First-principles data

GFN1-xTB (tight binding) predicts that Al3PAs2 (P3m1) (-2% uniaxial strain along [11-20]) has an energy relative to the unstrained structure of 2.458 meV/atom and a uniaxial stress (tension positive) of -1.861 GPa.